First-principles data

- dysprosium oxyfluoride (No. 166): r²SCAN bulk over shear modulus 2.11, longitudinal sound speed 5.47 km/s, transverse sound speed 2.95 km/s, mean sound speed 3.29 km/s, Debye temperature 417 K, minimum lattice thermal conductivity 1.1 W/(m K)
- Mg₆ScY₃ (No. 11): r²SCAN (remark: metallic, and in good metals electrons carry most of the heat) bulk over shear modulus 1.72, longitudinal sound speed 5.15 km/s, transverse sound speed 2.95 km/s, mean sound speed 3.27 km/s, Debye temperature 330 K, minimum lattice thermal conductivity 0.70 W/(m K)
- NiPb₃Zr₅ (No. 193): r²SCAN (remark: metallic, and in good metals electrons carry most of the heat) bulk over shear modulus 1.79, longitudinal sound speed 4.43 km/s, transverse sound speed 2.51 km/s, mean sound speed 2.79 km/s, Debye temperature 298 K, minimum lattice thermal conductivity 0.67 W/(m K)
- F₆GaY (No. 225): r²SCAN bulk over shear modulus 2.42, longitudinal sound speed 6.68 km/s, transverse sound speed 3.45 km/s, mean sound speed 3.86 km/s, Debye temperature 450 K, minimum lattice thermal conductivity 1.2 W/(m K)